Computed values

an O vacancy with added 2 Cl near the interface of amorphous SiO2 on amorphous InGaZnO4, 0.8 Å into the amorphous InGaZnO4 from interface 1 by DFT (r2SCAN) (remark: one site in one model; a lower structure may be missing; includes a wider rearrangement of the stack; its depth differs with its charge; not checked against measurements) -> binding energy (positive if bound) relative to 2 free Cl atoms (charge +2 before and after) 2.32 eV, binding energy (positive if bound) relative to 2 free Cl atoms (Fermi level at the VBM of amorphous InGaZnO4) 2.32 eV
defect complex V_O + 2 Cl near the heterointerface of an amorphous Al<sub>2</sub>O<sub>3</sub> film on amorphous InGaZnO<sub>4</sub>, 0.2 Å into the a-InGaZnO<sub>4</sub> from interface 1 by HISS (remark: one site in one model; a lower structure may be missing; not checked against measurements) -> binding energy (positive if bound) relative to 2 free Cl atoms (charge +2 before and after) 2.20 eV, binding energy (positive if bound) relative to 2 free Cl atoms (Fermi level at the VBM of amorphous InGaZnO4) 2.20 eV, binding energy (positive if bound) relative to 2 free Cl atoms (Fermi level at mid-gap of amorphous InGaZnO4) 2.20 eV